Calculated properties

When CsRbLa2Si2O8 [P21] is calculated with HSE06 hybrid DFT, the computed band gap is 6.44 eV.
We ran HSE06 hybrid DFT on F3H4MgN [P-4m2, No. 115] and found that its computed band gap is 9.08 eV.
When MnAl3Si2As3Se [R3m] is calculated with HSE06 hybrid DFT, the computed band gap is 1.56 eV.
When ZnAl2TiN4 [Pc] is calculated with DD-r2SCANH with spin-orbit coupling, the computed band gap is 4.76 eV.
When Ba2HfTe4 [Pbam] is calculated with HSE06 hybrid DFT, the computed band gap is 1.05 eV.
We ran HSE06 hybrid DFT on Be2GeO4 [Pnma] and found that its computed band gap is 6.01 eV.
Experiment gives BiTeBr (P3m1) a band gap of 0.62 eV. When BiTeBr [P3m1] is calculated with HSE06 with spin-orbit coupling, the computed band gap is 0.62 eV.
We ran HSE06 hybrid DFT on MgNbO4Ta [Pmma, No. 51] and found that its computed band gap is 1.94 eV.
When AlAs3CdSi [C2221, No. 20] (start: r²SCAN) is calculated with GW (G0W0@r2SCAN), the computed band gap is 2.13 eV.
When tetragonal MoO4Sr is calculated with HSE06 hybrid DFT, the computed band gap is 5.41 eV.
When Cs3NiO3 [Pbca, No. 61] is calculated with r2SCAN+U, the computed band gap is 1.59 eV.
When BaBiKO7U [Imma, No. 74] is calculated with HSE06 hybrid DFT, the computed band gap is 2.74 eV.
When MoO6RhSr2 [I4/m, No. 87] is calculated with r2SCAN+U, the computed band gap is 0.63 eV.
When N2NbSc [P63/mmc, No. 194] is calculated with r2SCAN meta-GGA, the computed band gap is 0.07 eV.
We ran HSE06 hybrid DFT on Al8C7Zr [R-3m, No. 166] and found that its computed band gap is 0.42 eV.
When LiN9Sc5Zr3 [Cm, No. 8] is calculated with r2SCAN meta-GGA, the computed band gap is 0.00 eV.